Computed values

- Nb2CTeSe (P3m1): r2SCAN+rVV10 elastic modulus c$_{11}$ 233 GPa, elastic modulus c$_{12}$ 45.3 GPa, elastic modulus c$_{13}$ 21.2 GPa, elastic modulus c$_{33}$ 71.4 GPa, elastic modulus c$_{44}$ 23.3 GPa, elastic modulus c$_{14}$ 0.6 GPa
- Rb$_{2}$In$_{2}$Sb$_{2}$O (C2/m, no. 12): r2SCAN+rVV10 Sb 5s PDOS per atom integrated over occupied states 1.6, mean energy of the filled antimony 5s states measured from the valence band edge -8.39 eV, Sb 5p PDOS per atom integrated over occupied states 3.8, mean energy of the filled antimony 5p states measured from the valence band edge -1.64 eV, O 2p PDOS per atom integrated over occupied states 5.1, mean energy of the filled oxygen 2p states measured from the valence band edge -2.91 eV
- C$_{10}$H$_{12}$CdN$_{4}$O$_{4}$ (P-1, no. 2): r2SCAN+rVV10 in-plane conduction-band effective mass 5.7 m_e, electron DOS effective mass 4.0 m_e, N$_{c}$ at 300 K 2e+20 per cm³, splitting between the lowest and second-lowest conduction bands 0.52 eV, hole mass 38 m_e, hole effective mass parallel to the layers 29 m_e
- MgTaF6 (P-1): DFT-HSE06 largest absolute integrated magnetization in any Ta atomic sphere 0.41 μB
- C$_{12}$H$_{12}$Br$_{2}$Cl$_{2}$CuN$_{2}$ (P-1, no. 2): r2SCAN+rVV10 valence-band effective DOS at 300 K 9.6e+20 per cm³, splitting between the top valence band and the next same-spin band 0.63 eV, energy separation between the spin-up and spin-down valence-band maxima 0.58 eV
- Zr$_{2}$Ni$_{2}$InSb (Pm, no. 6): DFT-r2SCAN mean Bader charge on zirconium atoms 1.54 e, mean Bader charge on nickel atoms -1.08 e, mean Bader charge on indium atoms -0.33 e, mean Bader charge on antimony atoms -0.59 e
- InHfF6 (Fm-3m): DFT-HSE06 calculated smallest valence-to-conduction band separation at the same k-point 1.66 eV, calculated energy gap including spin-orbit interaction 1.58 eV
- NbCo$_{7}$ (Fm-3m, no. 225): DFT-r2SCAN mean Nb Bader volume 12.1 Å^3, mean Co Bader volume 11.5 Å^3
- ThRhSiH (P4/nmm, no. 129): DFT-r2SCAN ω$_{p}$ 3.18 eV, rms electron group velocity at E$_{F}$ 3.97 ×10⁵ m/s, product of electrical resistivity ρ and carrier mean free path λ 21.6 ×10⁻¹⁶ Ω m², minimum plasma frequency 3.05 eV, ω$_{p}$,max 3.24 eV, ρλ product along the best axis 19.5 ×10⁻¹⁶ Ω m²
- Mg$_{2}$Ni (Fddd, no. 70): DFT-r2SCAN ω$_{p}$ 4.50 eV, rms electron group velocity at E$_{F}$ 5.55 ×10⁵ m/s, product of electrical resistivity ρ and carrier mean free path λ 14.4 ×10⁻¹⁶ Ω m², minimum plasma frequency 3.83 eV, ω$_{p}$,max 5.21 eV, ρλ product along the best axis 11.1 ×10⁻¹⁶ Ω m²
- LaFeWO$_{6}$ (Pc, no. 7): r2SCAN+U elastic modulus c$_{46}$ -0.1 GPa
- ScRhBi (F-43m, no. 216): DFT-r2SCAN interband imaginary permittivity ε″ at 0.5 eV 26, interband imaginary permittivity ε″ at 0.75 eV 6.4, interband imaginary permittivity ε″ at 1 eV 2.5, interband imaginary permittivity ε″ at 1.25 eV 1.2, interband imaginary permittivity ε″ at 1.5 eV 0.97, interband imaginary permittivity ε″ at 2 eV 8.6
- CsRb$_{2}$NpO$_{5}$ (Immm, no. 71): DFT-r2SCAN energy separation ΔE to the next valence band 0.00 eV
- Sc$_{4}$P$_{3}$S (Pm-3m, no. 221): DFT-r2SCAN ħω_p (intraband, unscreened) 3.92 eV, lowest plasmon frequency 18.21 eV, solar absorptivity of the opaque material 61 %, luminous transmittance T$_{lum}$ for a 10 nm thin film 42 %, mean interband ε″ (800–2500 nm) 5.2
- B2 HfPt (Pm-3m, no. 221): DFT-r2SCAN elastic modulus c$_{11}$ 225 GPa, elastic modulus c$_{12}$ 176 GPa, elastic modulus c$_{44}$ 48.0 GPa
- EuPt$_{2}$(SO$_{4}$)$_{4}$ (C2/m, no. 12): DFT-HSE06 calculated E$_{g}$ 0.17 eV
- CaAgZnF$_{6}$ (P4$_{2}$nm, no. 102): DFT-r2SCAN mean atomic volume 13.9 Å3/atom
- Pd$_{3}$Au$_{2}$Zn$_{2}$ (C2/m, no. 12): DFT-r2SCAN mean interband ε″ (800–2500 nm) 21
- Hf2RuPdSb2 (I-42d): DFT-r2SCAN energy separation ΔE to the next valence band 0.00 eV
- Sr$_{2}$PdSi$_{2}$ (C2/m, no. 12): DFT-r2SCAN (remark: metallic, and in good metals electrons carry most of the heat) ratio of bulk to shear moduli (K/G) 2.07, longitudinal sound velocity v$_{L}$ 4.45 km/s, v$_{t}$ 2.41 km/s, average sound velocity 2.69 km/s, Debye temperature 274 K, minimum lattice thermal conductivity κ$_{min}$ 0.60 W m-1 K-1
- YbIrSn (P-62m): DFT-r2SCAN interband imaginary permittivity ε″ at 3 eV 14, interband imaginary permittivity ε″ at 5 eV 8.9
- Y3Pt3Si2 (Pnma): DFT-r2SCAN mean Bader charge on yttrium atoms 1.75 e, mean Bader charge on platinum atoms -1.97 e, mean Bader charge on silicon atoms 0.33 e
- AgF (Cmcm, no. 63): DFT-HSE06 calculated smallest valence-to-conduction band separation at the same k-point 2.10 eV, calculated energy gap including spin-orbit interaction 0.99 eV, calculated SOC-corrected minimum direct gap 2.02 eV; vs experiment: AgF (Fm-3m): smallest direct gap 4.63 eV (single crystal, direct transition at zone centre); AgF (phase not stated): band gap 2.8 eV (single crystal, indirect)
- LiAlP$_{2}$S$_{6}$ (C2/c, no. 15): r2SCAN+rVV10 elastic modulus c$_{44}$ 7.5 GPa, elastic modulus c$_{55}$ 8.8 GPa, elastic modulus c$_{66}$ 33.2 GPa, elastic modulus c$_{15}$ 1.5 GPa, elastic modulus c$_{25}$ -1.5 GPa, elastic modulus c$_{35}$ 0.2 GPa
- CaMgIn$_{2}$Cl$_{6}$ (R-3, no. 148): r2SCAN+rVV10 energy separation ΔE to the next valence band 0.02 eV
- Ba$_{3}$Ca$_{2}$Au$_{4}$Zn$_{2}$ (P-3m1, no. 164): DFT-r2SCAN Ba 5p PDOS per atom integrated over occupied states 6.0, centroid of the occupied Ba 5p PDOS (E$_{F}$ = 0) -14.05 eV, Au 5d PDOS per atom integrated over occupied states 9.8, centroid of the occupied Au 5d PDOS (E$_{F}$ = 0) -4.80 eV, Zn 3d PDOS per atom integrated over occupied states 10, centroid of the occupied Zn 3d PDOS (E$_{F}$ = 0) -7.51 eV
- Ra$_{3}$PuSe$_{7}$ (Imm2, no. 44): r2SCAN+rVV10 shifted to the HSE06 gap refractive index n along [100] at λ = 589 nm 2.64, refractive index at 589 nm for light polarized along b 2.13, index of refraction for c-polarized light (589 nm) 2.49
- BiGa$_{2}$Al(BO$_{3}$)$_{4}$ (C2, no. 5): DFT-r2SCAN shear modulus 78.2 GPa, Young's modulus 207 GPa, Poisson's ratio σ 0.32, volumetric mass density 5.30 g/cm3, B 185 GPa, A$_{U}$ 0.55
- B20 RhSi (P213): DFT-r2SCAN incompressibility 246 GPa
- ZnAlCr4S8 (F-43m): DFT-r2SCAN L* (CIELAB colour) 60, color coordinate a* -3, b* value -2, chroma (C*$_{ab}$) 4
- Ba2SnP2 (P21/c): r2SCAN + SOC hole-band spin splitting 0.00 meV, valence-band spin-splitting coefficient α 0.00 eV Å, SOC-induced conduction-band spin splitting 0.00 meV, SOC-induced spin-splitting parameter α (conduction band) 0.00 eV Å
- DyNi₂P₂ (I4/mmm): DFT-r2SCAN reflectivity (450 nm) 43 %, reflectivity (550 nm) 43 %, reflectivity (633 nm) 46 %, reflectivity (650 nm) 48 %